Simulation summary

| compound | functional | remark | Schottky barrier to the conduction band [eV] | Schottky barrier to the valence band [eV] |
|---|---|---|---|---|
| ZrH on β-Ga2O3(100) | r²SCAN with HSE06 band edges | this method failed its lab check | 0.24 | 3.95 |